At the HSE03 level, a neutral cadmium vacancy defect (site 1 of 2) in CdO [P6₃mc] (32-atom cell) (remark: doubtful) shows a cell spin magnetic moment of 2 μ_B.
At the PBEsol level, Ag₂Te₂Se [C2/m] shows a DOS within ~0.2 eV of EF of 0.531 states/eV per atom, an isotropic shear modulus μ (Hill approximation) of 6.43 GPa, an aggregate Young's modulus Y (VRH) of 18.65 GPa, a Hill-averaged Poisson ratio of 0.451, a longitudinal sound speed in the polycrystalline material of 3.144 km s⁻¹ and a shear sound speed (polycrystalline) of 0.942 km s⁻¹.
According to HSE12+SOC, the (100) surface of CdTe [P42/mnm] (11.9 Å film) has an ionization potential of 5.8 eV. As measured, CdTe (F-43m) has an ionisation energy of 5.78 eV.
According to HSE06, Ti₂Se(100) [C2/m] (13.7 Å film) has an electron work function of 4.2 eV.
According to r²SCAN-L, CaRu6P4 [P-6m2] (remark: doubtful: the average over energy may be far from the value at the Fermi level itself, and can even change the other way) has a DOS within ~0.4 eV of EF of 0.586 states/eV per atom.
According to GAM, TiRhCoSn(110) [F4̄3m] (6.5 Å film) (remark: not the ground state; doubtful) has a net magnetic moment μ of 0.0 μB per atom.
According to MS-B86bl, a neutral iridium antisite on the calcium site in Ca₂IrO₄ [Cmmm] (28-atom cell, from the pure elements) (remark: doubtful: it includes the strain energy of another functional's geometry) has a formation energy E_f of 6.4 eV.
At the HSE06 level, Ta₇NbPb [Imm2] (remark: doubtful: the cells may differ in a second way, such as a distortion that only some of them made, so their differences needn't come from the stated change) shows a DOS within ~0.4 eV of EF of 0.608 states/eV per atom and a formation energy referenced to the I4/mmm phases of Nb₈Pb and Ta₈Pb of -10.78 meV atom⁻¹.